First-principles data

layer of atomic F on the (110) facet of W, 10.5 F/nm² | r2SCAN+rVV10 on rescaled rev-vdW-DF2 geometries (remark: the same calculation in rev-vdW-DF2 missed its lab check on pure metals) | mean adsorption energy per F atom, F taken from gaseous HF minus ½ H2, negative if exothermic -1.41 eV